First-principles data

acid hydrolysis of the Si–O bond in the low-k organosilicate cluster model Si(CH3)3-OH by aqueous H3O⁺, 3 additional explicit water molecules, 1 M etchant, direct pathway without adduct formation / ωB97M-V/SMD//B3LYP-D4 (remark: this method missed its lab check; a lower path may exist; probably too high, as the hydronium must stay beside the bond) / Gibbs free energy barrier at 25 °C (largest rise from the reactants or any preceding minimum): 66.8 kJ mol⁻¹ / log10 of the per-bond transition state theory rate in s⁻¹ at 25 °C in 1 M etchant: 1.1 / log_10 of the per-bond second-order Eyring rate constant (M⁻¹ s⁻¹) at 25 °C in the dilute limit: 1.1
H3PO4-mediated Al–As bond scission in the AlAs model cluster AlCl2(H2O)-AsH2 in water, 3 extra explicit H2O, [etchant] = 1 M, incoming ligand coordinates to the metal first / r2SCAN-D4/SMD//B3LYP-D4 (remark: this method missed its lab check; the metal has fewer neighbors than in many solids, so may react far more easily than its film; the metal may hold too few waters; ωB97M-V's barriers on metals are below measured ones) / Gibbs free energy barrier at 25 °C (largest rise from the reactants or any preceding minimum): 49.7 kJ mol⁻¹ / log10 of the per-bond transition state theory rate in s⁻¹ at 25 °C in 1 M etchant: 4.1
attack of HF2⁻, accompanied by NH4⁺, that cleaves the Si–Ge bond of SiH2(OH)-GeH3 (a molecular model of SiGe) in water, 3 additional explicit water molecules, 1 M preassociated etchant, associative pathway / PBE0-D3(BJ)/SMD//B3LYP-D4 (remark: this method missed its lab check; ωB97M-V's barriers for Ge and SiGe are far above those from measured etch rates) / Gibbs free energy barrier at 25 °C (largest rise from the reactants or any preceding minimum): 52.9 kJ mol⁻¹ / common logarithm of the transition-state theory (TST) rate per bond per second with 1 molar pre-associated etchant at 25 °C: 3.5
aqueous cleavage of the Si-Sb bond of SiH2(OH)-SbH2 (a cluster model of antimony-doped silicon) by acid hydrolysis with H3O⁺, 3 additional explicit water molecules, 1 M etchant, associative mechanism / ωB97M-V/SMD//B3LYP-D4 (remark: this method missed its lab check; probably too high, as the hydronium must stay beside the bond) / Gibbs free energy barrier at 25 °C (largest rise from the reactants or any preceding minimum): 110.7 kJ mol⁻¹ / log10 of the per-bond transition state theory rate in s⁻¹ at 25 °C in 1 M etchant: -6.6 / log_10 of the per-bond second-order Eyring rate constant (M⁻¹ s⁻¹) at 25 °C in the dilute limit: -6.6